Calculated properties

[r2SCAN+rVV10] kagome CsTi3Bi5: cell volume per atom = 30.2 Å³ per atom
[r²SCAN] Eu2NH2 (#164): ΔEf = -0.84 eV atom⁻¹
[our DFT code (PBEsol)] Si: the Si(001) surface with 1 Cl and 2 F added, and 1 Si removed, structure 65bee3: energy difference ΔE with respect to the starting configuration = -0.61 eV
[r2SCAN+rVV10] tetragonal BaNi2As2(101) surface, non-spin-polarized: E_vac − EF = 4.20 eV
[HSE06+D3] CaPbHg6Cl18 (#5): calculated VBM–CBM gap = 2.49 eV
[r2SCAN+rVV10] Ac3InN (#221): magnetic moment = 0.00 μ_B/atom
[HSE] Bi2UO6 (#164): calculated Eg^dir = 3.14 eV
[r²SCAN] LaNiSi2(001) surface (#63), non-spin-polarized: E_vac − EF = 3.73 eV
[r²SCAN] Ni4ZnB4 (#59): crystallographic density Dx = 7.39 g cm⁻³, cohesive energy = 5.19 eV atom⁻¹, DOS at the Fermi level = 0.264 per eV per atom
[r2SCAN+rVV10] Zr2AsTe2(0001) surface (#166): E_vac − EF = 5.06 eV
[r²SCAN] Ni3As2S2 (P-3m1): magnetic moment = 0.00 μ_B/atom
[our DFT code (r2SCAN)] ZnTe, doped with 10^17.5 cm⁻³ P and 10^17.5 cm⁻³ S, grown at 500 °C with anion share 0.5 (remark: an upper limit): common logarithm of the compensating charge per cubic centimetre = 12
[DD-r2SCANH with spin-orbit coupling] K2CdSiO4 (#82): calculated VBM–CBM gap = 6.37 eV
[r²SCAN] InSnF3 (#148): mh* along the heaviest direction = 7.59 mₑ, VB1–VB2 splitting at the VBM = 0.54 eV, minimum energy separation to the next conduction band for states near the CBM = 0.70 eV, minimum splitting between the top two valence bands near the VBM = 0.36 eV, energy separation between the CBM and the opposite-spin conduction band edge = 0.00 eV, energy separation between the VBM and the opposite-spin valence band edge = 0.00 eV
[r²SCAN] bridgmanite (MgSiO3): ΔEf = -2.87 eV atom⁻¹; vs experimental value: formation enthalpy -1445.1 kJ/mol (perovskite (orthorhombic), 298 K)
[VASP (PBEsol)] As-doped Si with a dopant concentration of 5.7×10¹⁴/cm³ and +0.11% strain: dopant ionization energy = 35.3 meV, rms radius r_rms = 3.09 nm, temperature of free-carrier freeze-out = 58.6 K
[ΔSCF with PBEsol] cerium-doped {Ca8Y4}[Hf8](Al12)O48 garnet: Eem = 2.765 eV
[HSE] Zn3S2F2 (I-4m2): calculated VBM–CBM gap = 3.63 eV
[r2SCAN+rVV10] TlLaSe2 (#166): crystallographic density Dx = 6.55 g cm⁻³, decomposition energy (negative if stable) = -7 meV/atom, cohesive energy = 4.63 eV atom⁻¹
[r²SCAN] Na3PO4 (P-43n): magnetic moment = 0.00 μ_B/atom
[HSE06 with PBE spin-orbit shift and PBE potential alignment] InP on GaInAs2 (ε = +0.5%) with cation-first stacking (remark: positive if it keeps its carrier in the second material): ΔEv = 0.426 eV, CBM offset = 0.412 eV
[r²SCAN] NiPdGe2 (Pmn21): ΔEf = -0.30 eV atom⁻¹
[RPBE] Ho2RuPt(110) surface (#225): activation barrier Ea for dissociating gaseous N2 on the surface, calculated with the RPBE functional = 0.67 eV, RPBE activation energy for N2* dissociation = 1.57 eV, RPBE transition-state energy for N2 dissociation = 0.67 eV, DFT-RPBE adsorption energy Ead of molecularly adsorbed N2 = -0.90 eV, RPBE dissociative adsorption energy of N2 (adjacent fragments) = -0.79 eV
[r²SCAN] La4CO4 (#166): calculated VBM–CBM gap = 0.56 eV